Simulation summary

| formula | space group | case | theory | remark | result |
|---|---|---|---|---|---|
| half-Heusler MgNiBi | F-43m, #216 | - | PBEsol + Boltzmann transport | the same calculation in r2SCAN missed its lab check | electron mean free path λ at 295 K, from the ρλ product and the phonon-limited resistivity 11.7 nm; current-weighted electron mean free path at 295 K 12.3 nm |
| L21 MgNi2Sn | - | - | r²SCAN + Boltzmann transport | this method missed its lab check | electron mean free path λ at 295 K, from the ρλ product and the phonon-limited resistivity 9.68 nm; current-weighted electron mean free path at 295 K 13.5 nm |
| Cu3Ti-type Cu3Sn | - | with b the longer of the a and b axes | RPBE + Boltzmann transport | the same calculation in r2SCAN missed its lab check | λ_a at 295 K, electron mean free path from (ρλ)_a/ρ_ph,a 15.3 nm; electron mean free path λ along b at 295 K, from the ρλ product and the phonon-limited resistivity 13.6 nm; electron mean free path λ along c at 295 K, from the ρλ product and the phonon-limited resistivity 13.4 nm; current-weighted electron mean free path along the a axis at 295 K 16.0 nm; b-axis electron mean free path at 295 K (current-weighted average) 14.1 nm; current-weighted electron MFP along c at 295 K 14.1 nm |
| Li2PdIn | F-43m, #216 | - | PBEsol + Boltzmann transport | the same calculation in r2SCAN missed its lab check | electron mean free path λ at 295 K, from the ρλ product and the phonon-limited resistivity 11.1 nm; current-weighted electron mean free path at 295 K 11.7 nm |